First-principles data

Formula & Symmetry & Functional & Result \\
\hline
V$_2$FeRu & P4/mmm & r2SCAN+SOC & iron orbital moment m$_{orb}$ for S ∥ c 0.035 μB; orbital moment μ$_L$ of Fe for spins parallel to the a axis 0.036 μB \\
SrRu$_2$O$_6$ & P$\bar{3}$1m & r2SCAN+SOC & ruthenium orbital moment m$_{orb}$ for S ∥ c -0.010 μB; Ru orbital moment for magnetization along [1 $\bar{1}$ 0] -0.013 μB \\
RbTl2VCl5 & Immm & r2SCAN+SOC & V orbital moment for magnetization along [104] -0.026 μB; local orbital moment on V with [1 0 −0.03] as the spin quantisation axis -0.028 μB \\
CoIr$_2$ & Cmcm & r2SCAN+SOC & local orbital moment on Co with [1 0.14 0] as the spin quantisation axis 0.079 μB \\
Eu$_2$H$_3$Cl & P$\bar{3}$m1 & r2SCAN+SOC & europium orbital moment m$_{orb}$ for S ∥ c -0.038 μB \\
Mn$_5$Ir & Cmmm & r2SCAN+SOC & orbital moment μ$_L$ of Ir for b-axis magnetisation -0.018 μB \\
MgTiCoPt & F$\bar{4}$3m & r2SCAN+SOC & cobalt orbital moment m$_{orb}$ for S ∥ c 0.038 μB; platinum orbital moment m$_{orb}$ for S ∥ c 0.027 μB; orbital moment μ$_L$ of Co for spins parallel to the a axis 0.042 μB \\
TiAu$_4$In & Pmmm & r2SCAN+SOC & titanium orbital moment m$_{orb}$ for S ∥ c 0.065 μB \\
CrCoP$_2$ & P2$_1$/m & r2SCAN+SOC & orbital moment μ$_L$ of Cr for b-axis magnetisation 0.000 μB; orbital moment μ$_L$ of Co for b-axis magnetisation 0.020 μB; Cr orbital moment for magnetization along [203] -0.004 μB; Co orbital moment for magnetization along [203] 0.016 μB \\
FePd$_3$Au & C2/c & r2SCAN+SOC & local orbital moment on Fe with [1 0 0.86] as the spin quantisation axis 0.063 μB; local orbital moment on Au with [1 0 0.86] as the spin quantisation axis 0.024 μB; orbital moment μ$_L$ of Fe for b-axis magnetisation 0.055 μB \\
SrFe2Si2 & I4/mmm & r2SCAN+SOC & iron orbital moment m$_{orb}$ for S ∥ c 0.046 μB; orbital moment μ$_L$ of Fe for spins parallel to the a axis 0.065 μB \\
Li$_2$RuBr$_6$ & P$\bar{3}$1m & r2SCAN+SOC & local orbital moment on Ru with [−0.02 0 1] as the spin quantisation axis 0.188 μB; local orbital moment on Br with [−0.02 0 1] as the spin quantisation axis 0.010 μB; local orbital moment on Ru with [1 0 0.02] as the spin quantisation axis 0.191 μB; local orbital moment on Br with [1 0 0.02] as the spin quantisation axis 0.009 μB \\
FeNi$_{15}$Ge$_4$ & P4/mmm & r2SCAN+SOC & iron orbital moment m$_{orb}$ for S ∥ c 0.050 μB; orbital moment μ$_L$ of Fe for spins parallel to the a axis 0.048 μB \\
Li2MnSnO4 & I-4m2 & r2SCAN+SOC & manganese orbital moment m$_{orb}$ for S ∥ c 0.003 μB; Mn orbital moment for magnetization along [110] 0.002 μB \\
TaMn$_2$Fe$_5$ & I4/mmm & r2SCAN+SOC & tantalum orbital moment m$_{orb}$ for S ∥ c -0.003 μB; manganese orbital moment m$_{orb}$ for S ∥ c 0.009 μB; orbital moment μ$_L$ of Ta for spins parallel to the a axis -0.020 μB; orbital moment μ$_L$ of Mn for spins parallel to the a axis 0.012 μB \\
FeNi2Pt8 & C2/m & r2SCAN+SOC & local orbital moment on Fe with [−0.12 0 1] as the spin quantisation axis 0.071 μB; local orbital moment on Ni with [−0.12 0 1] as the spin quantisation axis 0.023 μB; local orbital moment on Fe with [0.87 0 1] as the spin quantisation axis 0.069 μB; local orbital moment on Ni with [0.87 0 1] as the spin quantisation axis 0.033 μB \\
CrNi9Zn2 & P4/mmm & r2SCAN+SOC & chromium orbital moment m$_{orb}$ for S ∥ c 0.010 μB; orbital moment μ$_L$ of Cr for spins parallel to the a axis 0.002 μB \\
YNbFe$_2$ & P4/mmm & r2SCAN+SOC & orbital moment μ$_L$ of Fe for b-axis magnetisation 0.057 μB \\
V$_2$MoSe$_6$ & C2/m & r2SCAN+SOC & local orbital moment on V with [0.69 0 1] as the spin quantisation axis -0.008 μB \\
VCo6Si & P4/mmm & r2SCAN+SOC & silicon orbital moment m$_{orb}$ for S ∥ c -0.002 μB; orbital moment μ$_L$ of Si for spins parallel to the a axis -0.002 μB \\
Ti$_2$TaCo & P4/mmm & r2SCAN+SOC & tantalum orbital moment m$_{orb}$ for S ∥ c -0.020 μB; orbital moment μ$_L$ of Ti for spins parallel to the a axis -0.013 μB \\
MnCoB & Pnma & r2SCAN+SOC & orbital moment μ$_L$ of Mn for b-axis magnetisation 0.019 μB; orbital moment μ$_L$ of B for b-axis magnetisation -0.001 μB; orbital moment μ$_L$ of Mn for spins parallel to the a axis 0.013 μB; orbital moment μ$_L$ of B for spins parallel to the a axis -0.002 μB \\
LiFeP & P4/nmm & r2SCAN+SOC & iron orbital moment m$_{orb}$ for S ∥ c 0.042 μB; Fe orbital moment for magnetization along [110] 0.049 μB \\
Mg2FePt9 & P4/mmm & r2SCAN+SOC & iron orbital moment m$_{orb}$ for S ∥ c 0.060 μB; Fe orbital moment for magnetization along [110] 0.053 μB \\